Simulation summary

compound, case, method, remark, result
the reaction CF3C(O)CC(O)O* → CF3C(O)CCO* + O* on Cu(111), -, harmonic transition-state theory on rev-vdW-DF2, this method missed its lab check on barriers, "log10 of the forward rate constant in s⁻¹ (200 °C) 7.5; log10 of the forward rate constant in s⁻¹ (300 °C) 8.5; log10 of the forward rate constant in s⁻¹ (400 °C) 9.2; log10 of the backward rate constant in s⁻¹ (300 °C, per site at unit coverages) 9.4"
hexagonal InN, "H_N center, net charge +2 e", r²SCAN, -, distance from H to In (the 3 nearest In) 2.27 Å; distance from H to In (the 4th nearest In) 2.71 Å